Computed values

compound	case	functional	remark	result
a-GaZnO (Ga:Zn = 1:2)	Zn atom (bonded to 4 O at 1.88 to 1.97 Å), quenched, defect-free, sample ID 6	r2SCAN with semicore states	such values missed their lab check; a learned potential made the glass	⁶⁷Zn quadrupole coupling C_Q (eQV_zz/h) 15.9 MHz
amorphous In-Zn oxide (In:Zn = 1:2)	Zn atom (bonded to 5 O; 3.06 Å from the defect) at interstitial H (charge -1; as H on metal; nearest metals Zn at 1.6 Å, In at 2.2 Å, Zn at 2.4 Å, Zn at 3.1 Å and In at 3.3 Å)	r2SCAN meta-GGA	such values missed their lab check; a learned potential made the glass; usually not the lowest form at this charge	⁶⁷Zn quadrupole coupling C_Q (eQV_zz/h) 16.6 MHz; electric-field-gradient (EFG) asymmetry η 0.56
amorphous In-Zn oxide (In:Zn = 2:1)	Zn atom (bonded to 4 O; 3.84 Å from the defect) at an O vacancy with one H 3.7 Å away (charge -1; as H on metal; the missing O was bonded to 1 In and 2 Zn; the metals nearest to the vacant site are Zn at 1.7 Å, In at 1.8 Å, Zn at 1.8 Å, Zn at 3.0 Å and In at 3.4 Å)	HSE06 on r2SCAN geometries	such values missed their lab check; a learned potential made the glass; it may ionize in a larger cell; metals trap two of the electrons, and in HSE06 such forms are almost never as stable as charge +1	⁶⁷Zn quadrupole coupling C_Q (eQV_zz/h) -30.9 MHz
amorphous In-Ga-Zn oxide (In:Ga:Zn = 1:3:6)	Zn atom (bonded to 4 O; 2.27 Å from the defect) at interstitial H (charge -1; as a hydroxyl; nearest metals Zn at 2.3 Å, Zn at 2.4 Å, Ga at 2.6 Å, Zn at 2.6 Å and In at 3.0 Å)	r2SCAN meta-GGA	such values missed their lab check; a learned potential made the glass; metals trap two of the electrons, and in HSE06 such forms are almost never as stable as charge +1; includes a lasting rearrangement of the glass	⁶⁷Zn quadrupole coupling C_Q (eQV_zz/h) -27.0 MHz; electric-field-gradient (EFG) asymmetry η 0.68
a-InZnO (In:Zn = 1:3)	Zn atom (bonded to 4 O; 3.12 Å from the defect) at two interstitial H from a split H2 (charge 0; as one H on metal and a hydroxyl; the metals nearest to either H are Zn at 1.6 Å, Zn at 2.3 Å, Zn at 2.4 Å, Zn at 2.4 Å and Zn at 2.6 Å)	LAK on r2SCAN geometries	such values missed their lab check; a learned potential made the glass	⁶⁷Zn quadrupole coupling C_Q (eQV_zz/h) -15.2 MHz
a-InZnO (In:Zn = 1:5)	Zn atom (bonded to 4 O; 3.49 Å from the defect) at interstitial H (charge +1; as a hydroxyl; nearest metals Zn at 2.3 Å, Zn at 2.3 Å, Zn at 2.6 Å, Zn at 2.6 Å and Zn at 2.7 Å)	HSE06 on r2SCAN geometries	such values missed their lab check; a learned potential made the glass; the sign means little, as η is near 1	⁶⁷Zn quadrupole coupling C_Q (eQV_zz/h) -16.3 MHz
amorphous In-Ga-Zn oxide (In:Ga:Zn = 1:1:4)	Zn atom (bonded to 4 O; 3.72 Å from the defect) at interstitial H (charge -1; as a hydroxyl; nearest metals Zn at 2.3 Å, Zn at 2.7 Å, Zn at 2.7 Å, Ga at 2.8 Å and In at 2.8 Å)	r2SCAN meta-GGA	such values missed their lab check; a learned potential made the glass; metals trap two of the electrons, and in HSE06 such forms are almost never as stable as charge +1; includes a lasting rearrangement of the glass	⁶⁷Zn quadrupole coupling C_Q (eQV_zz/h) -23.6 MHz; electric-field-gradient (EFG) asymmetry η 0.52
amorphous Ga-Zn oxide (Ga:Zn = 1:1)	Zn atom (bonded to 4 O; 3.73 Å from the defect) at interstitial H (charge -1; as H on metal; nearest metals Zn at 1.6 Å, Ga at 2.1 Å, Ga at 2.4 Å, Zn at 3.0 Å and Zn at 3.1 Å)	r2SCAN meta-GGA	such values missed their lab check; a learned potential made the glass; usually not the lowest form at this charge; the sign means little, as η is near 1	⁶⁷Zn quadrupole coupling C_Q (eQV_zz/h) -30.1 MHz; electric-field-gradient (EFG) asymmetry η 0.92
amorphous Ga-Zn oxide (Ga:Zn = 1:5)	Zn atom (bonded to 4 O at 1.91 to 2.16 Å) (the lower in coupling of 2 such), defect-free, quenched sample 6	LAK on r2SCAN geometries	such values missed their lab check; a learned potential made the glass	⁶⁷Zn quadrupole coupling C_Q (eQV_zz/h) -33.1 MHz
amorphous In-Ga-Zn-O (In:Ga:Zn = 5:1:6)	Zn atom (bonded to 4 O; 2.81 Å from the defect) at interstitial H (charge -1; as a hydroxyl; nearest metals In at 2.7 Å, Zn at 2.7 Å, Ga at 2.8 Å, Zn at 2.8 Å and Zn at 3.3 Å)	HSE06 on r2SCAN geometries	such values missed their lab check; a learned potential made the glass; it may ionize in a larger cell; metals trap two of the electrons, and in HSE06 such forms are almost never as stable as charge +1	⁶⁷Zn quadrupole coupling C_Q (eQV_zz/h) 19.2 MHz
a-InZnO (In:Zn = 1:1)	Zn atom (bonded to 4 O at 1.97 to 2.15 Å), quenched, defect-free, sample ID 6	LAK on r2SCAN geometries	such values missed their lab check; a learned potential made the glass	⁶⁷Zn quadrupole coupling C_Q (eQV_zz/h) 22.1 MHz
amorphous In-Ga-Zn oxide (In:Ga:Zn = 2:3:1)	Zn atom (bonded to 3 O and 1 H; to 4 O without the defect; 1.72 Å from the defect) at an O vacancy with one H 2.0 Å away (charge -1; as H on metal; the missing O was bonded to 1 In and 2 Ga; the metals nearest to the vacant site are In at 1.5 Å, Ga at 2.0 Å, Ga at 2.6 Å, Zn at 3.3 Å and Ga at 3.4 Å)	LAK on r2SCAN geometries	such values missed their lab check; a learned potential made the glass; it may ionize in a larger cell; metals trap two of the electrons, and in HSE06 such forms are almost never as stable as charge +1	⁶⁷Zn quadrupole coupling C_Q (eQV_zz/h) 19.5 MHz